{"formula": "C5H3At2N", "sg": "Fmm2, #42", "xc": "PET-MAD-S 1.6+D3(BJ) (machine-learned potential)", "volume per atom [Å³/atom]": 17}